Relaxed structures from a DFT study of SiMe3Cl adsorbed on hydroxylated α-Al2O3(1-102), with 4.1 terminal OH and 4.1 bridging OH per nm²

They can include metastable forms and reference structures, such as a clean host or a free molecule. Learned potentials proposed many of the starting structures, and made any amorphous part.

A slab (Al60C3ClH29O100Si), relaxed in r2SCAN+rVV10 with the first 65 atoms held:
194
Lattice="10.7983 0 0 0.6738 11.2722 0 0 0 34" pbc="T T F"
H 9.309 0.597 5
H 5.128 2.852 5.002
H 0.938 5.106 5
H 7.551 7.364 5.001
H 3.372 9.616 5.002
O 9.184 0.006 5.743
O 5 2.26 5.744
O 0.815 4.515 5.743
O 7.428 6.771 5.744
O 3.245 9.024 5.744
H 6.199 1.309 6.363
H 2.016 3.564 6.362
H 8.631 5.818 6.363
H 4.444 8.073 6.362
H 11.059 10.328 6.363
O 6.59 0.655 7.027
O 2.405 2.909 7.026
O 9.019 5.164 7.027
O 4.834 7.418 7.027
O 0.65 9.673 7.026
O 1.938 0.255 7.116
O 8.552 2.51 7.116
O 4.368 4.764 7.116
O 10.981 7.018 7.116
O 6.796 9.273 7.116
Al 8.48 0.653 7.254
Al 4.296 2.907 7.255
Al 10.91 5.162 7.255
Al 6.725 7.416 7.255
Al 2.541 9.671 7.255
Al 1.013 1.689 7.575
Al 7.627 3.944 7.575
Al 3.443 6.198 7.575
Al 10.056 8.452 7.575
Al 5.872 10.707 7.576
O 10.252 0.896 8.113
O 4.387 1.123 8.067
O 6.068 3.151 8.114
O 0.202 3.378 8.067
O 1.883 5.405 8.114
O 6.816 5.633 8.067
O 8.497 7.659 8.114
O 2.631 7.887 8.067
O 4.312 9.914 8.114
O 9.245 10.141 8.067
Al 2.867 0.288 8.807
Al 9.481 2.543 8.807
Al 5.297 4.797 8.807
Al 1.112 7.052 8.807
Al 7.726 9.306 8.807
Al 6.195 1.466 8.877
Al 2.01 3.721 8.877
Al 8.624 5.976 8.878
Al 4.439 8.23 8.877
Al 11.053 10.484 8.877
O 7.992 1.322 9.22
O 1.819 1.793 9.235
O 3.807 3.576 9.22
O 8.433 4.047 9.235
O 10.421 5.831 9.22
O 4.249 6.301 9.235
O 6.236 8.085 9.22
O 10.862 8.556 9.235
O 2.051 10.34 9.22
O 6.678 10.811 9.236
O 10.099 2.153 10.537
O 5.911 4.407 10.535
O 1.728 6.665 10.535
O 8.337 8.921 10.537
O 4.154 11.169 10.544
O 5.49 1.718 10.558
O 1.31 3.974 10.556
O 7.922 6.231 10.556
O 3.733 8.488 10.56
O 10.349 10.74 10.557
Al 8.585 0.925 10.902
Al 1.111 2.053 10.934
Al 4.401 3.173 10.902
Al 7.721 4.309 10.928
Al 11.02 5.429 10.897
Al 3.534 6.563 10.923
Al 6.839 7.695 10.901
Al 10.14 8.829 10.928
Al 2.646 9.956 10.908
Al 5.962 11.081 10.934
O 7.095 0.095 11.633
O 1.234 0.346 11.623
O 2.916 2.342 11.635
O 7.843 2.602 11.606
O 9.529 4.602 11.628
O 3.658 4.856 11.608
O 5.339 6.859 11.622
O 10.275 7.113 11.605
O 1.153 9.115 11.627
O 6.093 9.369 11.618
Al 6.353 1.769 12.347
Al 9.661 2.886 12.307
Al 2.167 4.017 12.341
Al 5.469 5.141 12.298
Al 8.787 6.278 12.328
Al 1.274 7.406 12.298
Al 4.594 8.541 12.313
Al 7.89 9.672 12.339
Al 11.209 10.79 12.343
Al 3.047 0.639 12.351
O 4.856 0.533 12.722
O 9.443 0.973 12.678
O 0.672 2.79 12.705
O 5.263 3.228 12.681
O 7.275 5.058 12.7
O 1.083 5.484 12.674
O 3.085 7.31 12.707
O 7.708 7.739 12.676
O 9.698 9.562 12.711
O 3.508 9.987 12.703
O 6.951 1.385 14.02
O 8.929 3.165 13.985
O 2.771 3.634 14.017
O 4.754 5.415 13.986
O 9.379 5.891 14.017
O 0.57 7.67 13.994
O 5.23 8.128 13.977
O 0.997 10.398 14.02
O 2.359 0.892 14.055
O 7.208 9.913 14.064
Al 0.383 5.732 14.349
Al 8.735 1.23 14.357
Al 1.314 2.377 14.449
Al 4.554 3.463 14.365
Al 7.881 4.651 14.422
Al 3.663 6.842 14.396
Al 7.08 8.02 14.36
Al 10.292 9.168 14.44
Al 2.795 10.313 14.387
Al 5.485 0.149 14.473
O 10.543 1.588 15.136
O 4.686 1.801 15.148
O 0.509 4.067 15.114
O 7.119 6.324 15.145
O 6.369 3.84 15.152
O 2.179 6.083 15.157
O 8.793 8.306 15.191
O 2.949 8.591 15.182
O 4.613 10.537 15.206
O 9.545 10.834 15.16
Al 9.757 3.264 15.626
Al 5.554 5.516 15.646
Al 4.768 8.754 15.636
Al 1.363 7.771 15.651
Al 3.193 1.019 15.941
Al 8.917 6.521 15.934
Al 8.036 10.05 15.919
Al 6.444 2.071 15.995
Al 2.277 4.292 15.991
Al 11.256 11.064 15.954
O 6.376 0.231 16.136
O 2.167 2.467 16.129
O 8.821 4.686 16.104
O 4.617 6.974 16.083
O 11.236 9.193 16.108
O 8.349 2.065 16.212
O 4.172 4.314 16.2
O 10.793 6.541 16.197
O 6.504 8.801 16.224
O 2.324 11.067 16.176
H 8.743 1.436 16.882
H 4.644 3.662 16.863
H 0.39 5.891 16.867
H 6.753 8.131 16.89
H 2.538 10.575 16.98
O 10.018 0.421 17.529
O 5.755 2.809 17.481
O 1.577 4.979 17.487
O 8.323 7.122 17.533
O 8.608 9.631 17.645
H 8.668 8.606 17.664
H 10.673 0.917 18.027
Cl 3.709 0.491 18.084
H 5.305 2.187 18.066
H 1.543 4.445 18.281
H 8.363 6.52 18.277
H 6.974 1.089 18.679
H 6.01 9.688 19.329
Si 8.435 10.108 19.274
C 7.592 0.665 19.469
H 8.554 1.175 19.464
H 6.891 8.196 19.704
H 10.836 9.866 19.694
C 6.872 9.277 19.861
H 10.007 8.337 20.002
C 9.937 9.421 20.125
H 7.088 0.875 20.417
H 6.713 9.454 20.927
H 9.923 9.634 21.196

A slab (Al60C3ClH29O100Si), relaxed in r2SCAN+rVV10 with the first 65 atoms held:
194
Lattice="10.7983 0 0 0.6738 11.2722 0 0 0 34" pbc="T T F"
H 9.309 0.597 5
H 5.128 2.852 5.002
H 0.938 5.106 5
H 7.551 7.364 5.001
H 3.372 9.616 5.002
O 9.184 0.006 5.743
O 5 2.26 5.744
O 0.815 4.515 5.743
O 7.428 6.771 5.744
O 3.245 9.024 5.744
H 6.199 1.309 6.363
H 2.016 3.564 6.362
H 8.631 5.818 6.363
H 4.444 8.073 6.362
H 11.059 10.328 6.363
O 6.59 0.655 7.027
O 2.405 2.909 7.026
O 9.019 5.164 7.027
O 4.834 7.418 7.027
O 0.65 9.673 7.026
O 1.938 0.255 7.116
O 8.552 2.51 7.116
O 4.368 4.764 7.116
O 10.981 7.018 7.116
O 6.796 9.273 7.116
Al 8.48 0.653 7.254
Al 4.296 2.907 7.255
Al 10.91 5.162 7.255
Al 6.725 7.416 7.255
Al 2.541 9.671 7.255
Al 1.013 1.689 7.575
Al 7.627 3.944 7.575
Al 3.443 6.198 7.575
Al 10.056 8.452 7.575
Al 5.872 10.707 7.576
O 10.252 0.896 8.113
O 4.387 1.123 8.067
O 6.068 3.151 8.114
O 0.202 3.378 8.067
O 1.883 5.405 8.114
O 6.816 5.633 8.067
O 8.497 7.659 8.114
O 2.631 7.887 8.067
O 4.312 9.914 8.114
O 9.245 10.141 8.067
Al 2.867 0.288 8.807
Al 9.481 2.543 8.807
Al 5.297 4.797 8.807
Al 1.112 7.052 8.807
Al 7.726 9.306 8.807
Al 6.195 1.466 8.877
Al 2.01 3.721 8.877
Al 8.624 5.976 8.878
Al 4.439 8.23 8.877
Al 11.053 10.484 8.877
O 7.992 1.322 9.22
O 1.819 1.793 9.235
O 3.807 3.576 9.22
O 8.433 4.047 9.235
O 10.421 5.831 9.22
O 4.249 6.301 9.235
O 6.236 8.085 9.22
O 10.862 8.556 9.235
O 2.051 10.34 9.22
O 6.678 10.811 9.236
O 10.093 2.155 10.537
O 5.912 4.41 10.541
O 1.729 6.665 10.534
O 8.339 8.912 10.541
O 4.157 11.174 10.534
O 5.494 1.723 10.559
O 1.308 3.977 10.554
O 7.92 6.228 10.562
O 3.738 8.486 10.556
O 10.347 10.738 10.559
Al 8.582 0.924 10.901
Al 1.103 2.063 10.928
Al 4.41 3.186 10.905
Al 7.715 4.315 10.93
Al 11.017 5.432 10.899
Al 3.54 6.564 10.93
Al 6.83 7.685 10.902
Al 10.147 8.821 10.93
Al 2.648 9.945 10.899
Al 5.966 11.077 10.931
O 7.096 0.089 11.629
O 1.229 0.351 11.607
O 2.914 2.351 11.627
O 7.842 2.604 11.609
O 9.524 4.606 11.637
O 3.665 4.857 11.618
O 5.345 6.854 11.631
O 10.274 7.11 11.609
O 1.155 9.115 11.629
O 6.092 9.363 11.612
Al 3.042 0.642 12.303
Al 6.351 1.774 12.343
Al 9.646 2.89 12.31
Al 2.178 4.022 12.339
Al 5.467 5.147 12.341
Al 8.784 6.276 12.345
Al 1.291 7.402 12.298
Al 4.595 8.534 12.333
Al 7.894 9.65 12.316
Al 11.21 10.796 12.334
O 4.847 0.537 12.701
O 9.444 0.974 12.682
O 0.659 2.797 12.697
O 5.27 3.232 12.693
O 7.279 5.059 12.725
O 1.084 5.481 12.669
O 3.098 7.297 12.698
O 7.698 7.732 12.697
O 9.701 9.562 12.715
O 3.507 9.996 12.671
O 2.322 0.904 13.998
O 6.952 1.36 14.011
O 8.919 3.161 14
O 2.769 3.631 14.02
O 4.797 5.406 14.047
O 9.39 5.908 14.035
O 0.569 7.671 13.986
O 5.194 8.144 14.005
O 7.19 9.904 14.018
O 1.003 10.409 14.02
Al 0.408 5.735 14.342
Al 2.802 10.266 14.342
Al 5.462 0.151 14.431
Al 8.735 1.232 14.362
Al 1.276 2.405 14.422
Al 4.585 3.523 14.394
Al 3.743 6.878 14.425
Al 6.97 7.98 14.365
Al 10.326 9.174 14.435
Al 7.836 4.638 14.459
O 4.685 1.8 15.123
O 0.504 4.058 15.108
O 2.189 6.079 15.147
O 2.923 8.585 15.087
O 10.542 1.584 15.15
O 6.368 3.805 15.212
O 7.138 6.333 15.209
O 8.807 8.34 15.225
O 4.603 10.594 15.164
O 9.557 10.827 15.164
Al 9.746 3.263 15.641
Al 1.399 7.768 15.628
Al 3.134 1.016 15.667
Al 7.995 10.028 15.682
Al 5.575 5.515 15.923
Al 8.958 6.525 15.865
Al 4.637 8.82 15.944
Al 6.419 2.023 16.024
Al 2.27 4.287 15.966
Al 11.33 11.063 15.97
O 6.377 0.172 16.102
O 2.174 2.432 16.117
O 8.835 4.695 16.11
O 4.576 6.986 16.094
O 11.26 9.194 16.106
O 8.333 2.054 16.237
O 4.127 4.258 16.211
O 10.808 6.552 16.19
O 6.543 8.815 16.201
O 2.409 11.069 16.221
H 8.735 1.413 16.892
H 4.499 3.569 16.863
H 0.389 5.891 16.857
H 6.757 8.164 16.884
H 2.802 10.399 16.873
O 9.961 0.379 17.508
O 5.562 2.482 17.513
O 1.549 4.942 17.474
O 3.97 9.441 17.488
O 8.512 6.983 17.659
H 7.78 6.335 17.926
H 9.033 10.14 17.881
H 10.547 0.665 18.209
H 6.006 3.021 18.171
Cl 6.166 5.434 18.157
H 3.797 8.797 18.178
H 1.517 4.385 18.252
H 0.523 8.479 18.354
H 7.369 9.757 18.483
C 8.44 9.663 18.674
Si 9.026 7.931 18.991
H 0.472 6.859 19.088
C 10.871 7.874 19.143
H 8.656 10.294 19.542
H 11.163 8.299 20.108
H 7.098 7.239 20.391
C 8.185 7.186 20.469
H 8.458 6.137 20.602
H 8.487 7.725 21.371
